Computed values

crystal & space group & case & method & remark & result \\
\hline
hexagonal TaSi2 & P6222, hexagonal & V_Si–Cl complex, Cl coordinated by 5 Ta and 7 Si, vacancy formation energy included, Cl from HCl releasing H2, removed Si referenced to elemental Si & RPBE on rescaled r2SCAN geometries & not checked against measurements & solution energy (without zero-point energy) 4.07 eV; solution energy (with zero-point energy from r2SCAN) 4.07 eV \\
hexagonal ZrB2 & P6/mmm, hexagonal & palladium at the zirconium position (Pd_Zr) & DFT (r2SCAN) & not checked against measurements; may not be converged with the cell's size & solution energy (against bulk Pd and bulk Zr) 5.08 eV \\
trigonal Ta2C & P-3m1, trigonal & chromium at the tantalum position (Cr_Ta) & optB86b-vdW on r2SCAN geometries & not checked against measurements & solution energy (against bulk Cr and bulk Ta) 1.45 eV \\
interstitial Ti in a-SiCN:H with 39 at.% H & - & charge q = +2, E_F − E_VBM = E_g/2, mean of the per-cell minimum-energy sites & DFT (r2SCAN) & not checked against measurements; the glass is a bond-switching model; the glass settled further in some cells & solution energy (against bulk Ti) 2.08 eV; solution energy (against a free Ti atom) -2.57 eV \\
TiAl3 & I4/mmm & interstitial S, most stable site, S next to 2 Ti and 4 Al, S taken from S2 gas & RPBE on rescaled r2SCAN geometries & not checked against measurements & solution energy (without zero-point energy) 1.52 eV; solution energy (with zero-point energy from r2SCAN) 1.57 eV \\
orthorhombic TiSi & Pnma, orthorhombic & rhenium at the silicon position (Re_Si) & optB86b-vdW on r2SCAN geometries & not checked against measurements & solution energy (against bulk Re and bulk Si) 2.40 eV \\
hexagonal NbB2 & P6/mmm, hexagonal & indium at the niobium position (In_Nb) & RPBE on r2SCAN geometries & not checked against measurements & solution energy (against bulk In and bulk Nb) 5.48 eV \\
hexagonal TaN & P-62m, hexagonal & silver at the tantalum position (Ag_Ta), lowest-energy inequivalent site & DFT (r2SCAN) & not checked against measurements; may not be converged with the cell's size & solution energy (against bulk Ag and bulk Ta) 4.73 eV \\